Task: estimate the DFT-r2SCAN result for tetragonal CaAu₂Sn₂ (I4/mmm).
Answer: formation energy from the elements -0.44 eV per atom

Q: What does DFT (LDA) give for Co2AgAl3 (P4/mmm)?
A: The formation energy from the elements is -0.48 eV per atom.